Computed values

According to DD-PBE0 on HSE06 geometries, Hf-site vanadium in hafnium(IV) silicate (HfSiO₄) [I4₁/amd] (charge -1, spin 1, about Cs symmetry, nucleus: O with 1 Si at 1.59 Å and 1 Hf at 2.00 Å, 2.7 Å from the atom with the most spin) has an isotropic ¹⁷O hyperfine coupling a of -6.75 MHz, an axial ¹⁷O hyperfine coupling b (A∥ = a + 2b) of -1.79 MHz, a quadrupole coupling eQVzz/h of ¹⁷O of -3.55 MHz and a net spin on the atom (in its Voronoi cell) of 0.020 electrons.

According to transition-state theory on r2SCAN+rVV10, the reaction Nb-O + HF → Nb-F + H-O of one molecule with one Nb-O bond in amorphous Nb2O5 (at one 2 Å bond picked as typical, with the attacked Nb bonded to 6 O, and the leaving O to 2 Nb at an angle of 163° to the bond) (remark: not checked against measurements; a learned potential made the glass; other bonds change too; the search is unsure in glasses with a metal; includes the molecule's move from another atom, where it may react more easily; the attacked bond doesn't fully break; no tunnelling or back reaction) has a log10 of the rate constant in s⁻¹ (once the molecule is beside the bond, 400 °C) of 5.1 and a log10 of the rate constant in s⁻¹ (once the molecule is beside the bond, 900 °C) of 8.4.

According to GGA-PBEsol, Sb cluster with 4 atoms on Rh(111) (most stable structure that is 3D or stands on the surface) has a shortest Sb-Sb distance within the cluster of 2.76 Å, a shortest distance to a surface Rh atom of 2.54 Å, a net Bader charge on the cluster of 1.13 e, a net Hirshfeld spin moment on the cluster of 0.0 μB and an adhesion energy against the free cluster frozen in this shape (positive if bound) of 10.24 eV.

At the DD-r2SCAN level, the Ga(Mg)–Hᵢ center in magnesium monoxide (MgO) [Fm3̄m] (ground-state structure at each charge state q) (remark: the pair may not be bound; not checked against measurements) shows a relaxation volume (charge +2, Fermi level at the valence band top) of 5.1 Å³, a relaxation volume (charge +2, Fermi level at the conduction band bottom) of 25.9 Å³, a slope of the formation energy with tensile biaxial strain in the (001) plane (charge +2, Fermi level at the valence band top) of -81 meV/%, a slope of the formation energy with tensile strain under uniaxial stress along [110] (charge +2, Fermi level at the valence band top, minimum over orientations) of -59 meV/% and a slope of the formation energy with tensile strain under uniaxial stress along [110] (charge +2, Fermi level at the valence band top, maximum over orientations) of -17 meV/%.

At the r2SCAN molecular dynamics level, a recoiling N atom in Si2N2O (sinoite structure, axes c < b < a, bonded to 3 Si, 200-atom cell at 0 K, kicked about 3° off the line of one of its bonds, away from that neighbour, 60° from pointing at a bonded neighbour, 14° from the c axis, on a line that passes 1.1 Å from the N atom 2.5 Å ahead, one trajectory after a recoil of 15.7 eV) shows a kinetic energy of the struck atom (at 2.29 fs) of 14.15 eV, a kinetic energy of the struck atom (at 3.83 fs) of 12.30 eV, a kinetic energy of the struck atom (at 5.42 fs) of 10.40 eV, a kinetic energy of the struck atom (at 8.02 fs) of 7.79 eV, a kinetic energy of the struck atom (at 12.06 fs) of 4.50 eV and a kinetic energy of the struck atom (at 17.18 fs) of 2.27 eV.

According to PW6B95-D3(BJ)//ωB97X-D3(BJ), the gas-phase reaction Ti(NH₂)₃F + NH₃ → Ti(NH₂)₄ + HF (remark: the same calculation in ωB97M-V missed its lab check on activation energies; the saddle lies below the separated products) has an activation enthalpy at 298 K (from separated reactants, singlet path) of 73.3 kJ/mol.

At the HSE06 on r2SCAN+rVV10 geometries level, an anatase cell of 8 TiO₂ units with indium replacing 2 of the titanium atoms and 2 H in the interstices (fully optimized lattice, most stable atomic arrangement found) (remark: the same calculation in r2SCAN+rVV10 missed its lab check; these methods wrongly put other TiO2 phases below rutile) shows an energy relative to the rutile phase of -4.7 meV per formula unit.

According to r2SCAN+rVV10, the etch step (*NH)SiF3 + HCl(g) → *NH2 + SiClF3(g) (HCl breaking the last Si-N back bond) on α-cristobalite SiO₂ cut along the (101) plane and hydroxylated to 4.9 Q³ Si–OH groups per nm² (computational cell spanning 1.63 nm² in the surface plane) (remark: the reference surface relaxed to a lower form; the saddle covers only a later part of the step; charges from the smooth valence density) has a Bader charge of the reacting N atom at the transition state of -1.64 e, a Bader charge of the reacting Si atom at the transition state of 3.19 e, a Bader charge of the reacting Cl atom at the transition state of -0.74 e and a Bader charge of the reacting H atom at the transition state of 0.48 e.

At the r²SCAN level, a near-interfacial C_i defect in the SiO₂-on-4H-SiC(11̄00) structure (1.0 Å into the amorphous SiO2 from interface 2, bonded to 1 C + 3 Si at charge +2, bonded to 1 C + 2 Si at charge -2, Fermi level at the VBM of 4H-SiC, against graphite) (remark: one site in one model; not converged with the cell's size; its depth differs with its charge; not checked against measurements) shows a formation energy (charge -2) of 7.76 eV.

According to r²SCAN, GaAlAs₂ in the P-4m2 structure with 6.25% substitution of Ga by Be (6.8×10²⁰ cm⁻³) (non-SOC calculation, ordered alloy host at its undoped r2SCAN lattice constants, periodic neutral impurity array) (remark: not checked against measurements) has a shift on doping of the lowest level into which the conduction band edge splits of 0.036 eV, a spectral weight of the lowest level into which the conduction band edge splits of 50 %, a shift on doping of the second-lowest level into which the conduction band edge splits of 0.077 eV, a spectral weight of the second-lowest level into which the conduction band edge splits of 27 %, a shift on doping of the third-lowest level into which the conduction band edge splits of 0.202 eV and a spectral weight of the third-lowest level into which the conduction band edge splits of 18 %.

According to r²SCAN, an O atom (bonded to 3 In and 1 Ga; 2.08 Å from the defect) at an O vacancy holding two H (charge +2; as one H on metal and a hydroxyl; the missing O was bonded to 1 In and 2 Ga; nearest metals Ga at 2.0 Å, Ga at 2.1 Å, In at 2.4 Å, In at 3.0 Å and Ga at 3.7 Å) in amorphous In-Ga oxide (In:Ga = 2:1) (remark: such values missed their lab check; a learned potential made the glass) has a quadrupole coupling C_Q of ¹⁷O of -2.36 MHz and a field-gradient asymmetry η of 0.10.

According to PBE0-D3(BJ)/SMD//B3LYP-D4, the oxidative reaction of H₂O₂ with the Si–H bond of the silicon model cluster Si(SiH₃)₃–H in aqueous medium (1 further explicit water, etchant at 1 mol/L, an alternative to the lowest path found, one-step oxidation) (remark: this method missed its lab check; a closed shell was kept, though an open one is lower) has a Gibbs energy barrier at 25 °C (largest rise from the reactants or any minimum reached first) of 142.6 kJ/mol.

At the rev-vdW-DF2 level, an ordered monolayer of the alkyne C20H38 (R-C≡CH → RCC* + ½ H2, R = octadecyl) on bare Al(111) (3.63 molecules per nm², 1 per cell) (remark: this kind of calculation missed its lab check; such tilts were far too large) shows a tilt of the tails from the surface normal of 49 degrees.

At the LAK on r2SCAN geometries level, an O atom (neighbours Ga at 1.91 Å (which has 4 O), Zn at 2.02 Å (4 O), Zn at 2.15 Å (4 O), In at 2.18 Å (5 O); 2.38 Å from the defect) at an O vacancy (charge +2; the missing O was bonded to 1 In, 1 Ga and 2 Zn; nearest metals Ga at 2.1 Å, Zn at 2.4 Å, In at 2.6 Å, Zn at 2.8 Å and In at 3.1 Å) in a-InGaZnO (In:Ga:Zn = 2:1:2) (remark: such values missed their lab check; a learned potential made the glass; includes a lasting rearrangement of the glass) shows a quadrupole coupling C_Q of ¹⁷O of -1.93 MHz and a field-gradient asymmetry η of 0.67.

According to RPBE, a single Hf atom adsorbed at an A-type, square-microfaceted step of Ni(111) has an energy at the step's foot relative to the terrace of -1.035 eV.

According to r²SCAN, an O atom (bonded to 2 In and 1 Ga; 3.85 Å from the defect) at an O vacancy holding one H (charge -1; as H on metal; the missing O was bonded to 1 In, 1 Ga and 1 Zn; nearest metals Zn at 1.5 Å, Ga at 1.8 Å, In at 2.0 Å, Ga at 2.7 Å and Zn at 3.5 Å) in a-InGaZnO (In:Ga:Zn = 2:1:1) (remark: not checked against measurements; a learned potential made the glass; the structure isn't a minimum in HSE06; it may ionize in a larger cell; metals trap two of the electrons, and in HSE06 such forms are almost never as stable as charge +1; without the cell's charged background, about 0.2 eV higher per unit of positive charge; with the core hole its sign may differ) has an initial-state O 1s binding-energy shift (relative to its element's mean in the defect-free film) of -0.31 eV and an initial-state O 1s binding-energy shift (relative to the same atom without the defect) of -0.32 eV.

At the B2GP-PLYP-D3(BJ)//ωB97X-D3(BJ) level, the gas-phase dissociative ionization e⁻ + Nb(SiMe3)Cl4 → NbCl4 + SiMe3⁺ + 2 e⁻ (remark: not checked against measurements) shows a thermochemical threshold energy at 0 K of 7.96 eV.

According to GGA-PBEsol, zirconium trialuminide (ZrAl₃) [I4/mmm] (D0_23, relaxed (001)[010] shear) (remark: not checked against measurements) has an engineering shear strain at the peak stress of 24.5 %.

At the HSE level, the Sn(In)–Zn(In) center in cubic indium sesquioxide (charge +1, spin 1/2, on the In site with 6 O at a mean 2.19 Å and the In site with 6 O at a mean 2.19 Å, about C1 symmetry, nucleus: In with 6 O at 2.15 to 2.27 Å, 2.27 Å from the atom with the most spin) (remark: a lower, rearranged state exists) shows a quadrupole coupling eQVzz/h of ¹¹⁵In of 171 MHz, a field-gradient asymmetry η of 0.36, a net spin on the atom (in its Voronoi cell) of -0.005 electrons, a net s spin on the atom (in its PAW sphere) of -0.002 electrons, a net p spin on the atom (in its PAW sphere) of -0.004 electrons and a net d spin on the atom (in its PAW sphere) of -0.001 electrons.

According to rev-vdW-DF2, Al(CH₃)₂Cl on the Al-precovered (3.9 atoms nm⁻²), Al/Ir-terminated IrAl(110) surface (1.02 nm² of surface per periodic cell) (remark: it may split as it lands) has a net Bader charge on the adsorbate of -0.32 e, a work function change on adsorption of 0.38 eV and a highest harmonic wavenumber of the adsorbate of 3011 cm-1.

At the RPBE ΔSCF on r2SCAN+rVV10 geometries level, an Al atom (in CH3Al; bonded to C, and to 3 Co of the surface) of reacted AlHMe2 (split into CH3Al (on Co), H (on Co) and CH3 (on Co)) on clean Co(0001) (coverage 1.19 × 10¹⁴ cm⁻²) (remark: not checked against measurements; other products may be lower) shows a core-level Al 2p3/2 binding-energy shift (relative to Al bonded to H and 2 C in gaseous AlHMe2, after adding the adsorbate-free surface's work function) of -2.46 eV.

At the r²SCAN level, an In atom (bonded to 6 O at 2.14 to 2.42 Å) in a-InGaO (In:Ga = 1:2) (undefected host, quenched structure no. 8) (remark: such values missed their lab check, which had only other elements; a learned potential made the glass; the sign means little, as η is near 1) shows a quadrupole coupling C_Q of ¹¹⁵In of -169 MHz and a field-gradient asymmetry η of 0.95.

According to r2SCAN on HSE06 geometries, the Li(Ga)–O(N) center in hexagonal gallium mononitride (charge +1, spin 1, about C1 symmetry, nucleus: Ga with 4 N at 1.93 to 1.95 Å, 1.95 Å from the atom with the most spin, the 3rd highest in isotropic coupling's size of 3 such) (remark: the isotropic part lacks core polarization; in a test radical the isotropic part was over 25% off the all-electron value) has an isotropic ⁶⁹Ga hyperfine coupling a of -50.4 MHz and an axial ⁶⁹Ga hyperfine coupling b (A∥ = a + 2b) of 1.01 MHz.

According to r2SCAN+rVV10, Sb_3/ML-MoTe₂ (ML = monolayer) (most stable structure that is 3D or stands on the surface) has a shortest Sb-Sb distance within the cluster of 2.70 Å, a shortest distance to a surface Te atom of 3.84 Å, a net Bader charge on the cluster of 0.02 e, a net Hirshfeld spin moment on the cluster of 1.0 μB and an adhesion energy against the free cluster frozen in this shape (positive if bound) of 0.43 eV.

According to LAK on r2SCAN geometries, an O atom (of a hydroxyl; neighbours Zn at 1.97 Å (which has 4 O), Zn at 2.01 Å (4 O), Zn at 2.02 Å (4 O); H at 1.032 Å; 1.03 Å from the defect) at interstitial H (charge +1; as a hydroxyl; nearest metals Zn at 2.3 Å, Zn at 2.3 Å, Zn at 2.6 Å, Zn at 2.6 Å and Zn at 2.7 Å) in amorphous In-Zn oxide (In:Zn = 1:5) (remark: such values missed their lab check; a learned potential made the glass) has a quadrupole coupling C_Q of ¹⁷O of 3.40 MHz and a field-gradient asymmetry η of 0.85.

At the optB88-vdW on rev-vdW-DF2 geometries level, an ordered monolayer of the carboxylic acid C12H25NO2 (R-COOH → RCOO* + H*, R = 11-aminoundecyl, H* on a surface anion) on bare wurtzite ZnO(101̄0) (coverage 2.98 molecules nm⁻², 1 per surface cell) (remark: this kind of calculation missed its lab check; such changes were mostly too negative) shows a change in work function on coating (the step in the vacuum level, with no band bending) of -0.47 eV.

At the r2SCAN+rVV10 level, an O atom (bonded to C and Si) of intact adsorbed SiPh(OMe)3 on clean Mo(110) (coverage 0.65 × 10¹⁴ cm⁻²) shows a bond length O-C of 1.42 Å, a bond length O-Si of 1.64 Å and a height above the adsorbate-free surface's top heavy atom of 4.5 Å.

According to RPBE, an isolated Sn adatom at a close-packed step edge of Pt(100) (remark: the same calculation in r2SCAN+rVV10 missed its lab check on metal adatoms) has an adsorption energy at the step's foot, from the free atom (negative if bound) of -5.014 eV.

At the r2SCAN+rVV10 level, a Cl atom (bonded to 2 F, and to O of the surface) of intact adsorbed ClF3 on hydroxylated anatase TiO2(001), with 4.7 terminal OH per nm² (coverage 0.78 per nm²) (remark: the real surface's full reconstruction is left out; partly dissociated, with a bond stretched by over 18%) shows a shortest bond length Cl-F of 1.74 Å, a longest bond length Cl-F of 1.79 Å, a bond length Cl-O (to the surface) of 1.77 Å and a height above the adsorbate-free surface's top heavy atom of 0.6 Å.

At the r2SCAN+rVV10//rev-vdW-DF2 level, the reaction W((CH3)3CN)2(N(CH3)2)2* → W(CH3C(CH2)(CH3)N)((CH3)3CN)(N(CH3)2)2* + H* on Si-terminated tetragonal WSi2(112) (remark: the same calculation in rev-vdW-DF2 missed its lab check) shows an energy of the transition state relative to the gas-phase reactant of -1.88 eV.

According to r2SCAN molecular dynamics, the recoil ejection of AlF3 from the surface of fluorinated α-Al2O3(1-102), with 8.2 terminal F and 8.2 bridging F per nm² (kick along the outward normal to the group AlF3 as a whole with ligands that it shared with its neighbours, which has 3 Al-O and 4 F-Al bonds to the surface and whose Al lies 1.57 Å below the highest atom, 1.22 nm² cell at 0 K, one trajectory after a recoil of 9.952 eV) (remark: may be off, as the trajectory didn't conserve energy well) has a gain in potential energy (at 159.21 fs) of 6.56 eV, a gain in potential energy (at 201.02 fs) of 6.48 eV and a gain in potential energy (at 248.85 fs) of 5.95 eV.

At the r2SCAN-D4/SMD//B3LYP-D4 level, the aqueous cleavage of the Si-Si bond of SiHF2-SiH3 (a cluster model of silicon) by OH⁻ with N(CH3)4⁺ (3 further explicit waters, etchant at 1 mol/L, its parts already together, associative path) (remark: this method missed its lab check) shows a Gibbs energy of the intermediate relative to the separated reactants (adduct, 25 °C) of -58.0 kJ/mol, a Gibbs energy of the second transition state relative to the separated reactants (Si-Si breaks and H transfer, 25 °C) of -3.8 kJ/mol and a Gibbs energy of the product complex relative to the separated reactants (25 °C) of -167.2 kJ/mol.